Task: estimate the DD-PBE0 result for H1 K1 Rb2 Te1 in P4/mmm (under uniaxial strain of +1% in the [100] direction).
Answer: calculated band gap 4.12 eV

Task: estimate the DD-r2SCANH result for KScS2 in R-3m.
Answer: calculated band gap 3.30 eV

Task: estimate the HSE06 result for Ge1 Pd1 Si1 in I4mm.
Answer: calculated band gap 0.00 eV

Q: What does HSE06+D3(BJ) give for Br2 Cl1 Y1 in P1?
A: The calculated band gap is 5.03 eV.

Q: What does HSE06 give for Tl2BiOF5 in I4mm (remark: doubtful: two programs disagree under PBEsol)?
A: The calculated band gap is 3.66 eV.

Q: What does HSE06 give for As1 In4 N1 P2 in R3m (at 6 GPa)?
A: The calculated band gap is 0.00 eV.

Q: What does TM give for YScIn2N4 in P2/m (+2.4% biaxial strain in the (001) plane)?
A: The calculated band gap is 1.51 eV.

Task: estimate the optPBE-vdW result for N1 Y3 Zn1 in Pmmm.
Answer: calculated band gap 0.00 eV